Calculated properties

cluster of 3 Re atoms on Cu(111), lowest flat-lying form; r2SCAN+rVV10; smallest Re-Re separation within the cluster: 2.34 Å; shortest bond length to surface Cu: 2.45 Å; sum of the Bader charges of the cluster atoms: 0.18 e; net Hirshfeld spin moment of the cluster: 3.0 μB; cluster adhesion energy referenced to the unrelaxed gas-phase cluster in its supported shape (positive means bound): 8.40 eV
cluster of 2 rhenium atoms on the otherwise adsorbate-free (110) face of rutile TiO$_2$, lowest heaped or upright form; r2SCAN+rVV10 (remark: the heaped form may be barely stable, or a saddle; depends on the slab's thickness); smallest Re-Re separation within the cluster: 2.14 Å; shortest bond length to surface O: 2.06 Å; sum of the Bader charges of the cluster atoms: 0.99 e; net Hirshfeld spin moment of the cluster: 1.2 μB; cluster adhesion energy referenced to the unrelaxed gas-phase cluster in its supported shape (positive means bound): 3.96 eV
a 6-atom Re cluster on α-cristobalite SiO2(101) with 4.9 single silanols per nm², lowest heaped or upright form; r2SCAN+rVV10 (remark: may include a change of the surface itself); smallest Re-Re separation within the cluster: 2.40 Å; shortest bond length to surface O: 2.20 Å; sum of the Bader charges of the cluster atoms: 0.03 e; net Hirshfeld spin moment of the cluster: 2.0 μB; cluster adhesion energy referenced to the unrelaxed gas-phase cluster in its supported shape (positive means bound): 3.49 eV
6-atom rhenium cluster supported on bare β-Mo$_2$N(001), lowest flat-lying form; GGA-PBEsol; smallest Re-Re separation within the cluster: 2.39 Å; shortest bond length to surface N: 1.96 Å; sum of the Bader charges of the cluster atoms: -0.34 e; net Hirshfeld spin moment of the cluster: 0.0 μB; cluster adhesion energy referenced to the unrelaxed gas-phase cluster in its supported shape (positive means bound): 19.59 eV
a 5-atom Re cluster on bare TaC(100), lowest flat-lying form; r2SCAN+rVV10; smallest Re-Re separation within the cluster: 2.42 Å; shortest bond length to surface C: 1.96 Å; sum of the Bader charges of the cluster atoms: -0.28 e; net Hirshfeld spin moment of the cluster: 1.2 μB; cluster adhesion energy referenced to the unrelaxed gas-phase cluster in its supported shape (positive means bound): 17.38 eV